DFT results

AgBiAsI [R3m] (cell parameters taken from AgBiPI) was studied in MACE-MPA-0+D3(BJ) (machine-learned potential) (remark: without LO-TO splitting), where its maximum zone-center phonon frequency (no LO-TO splitting) equals 157 cm-1.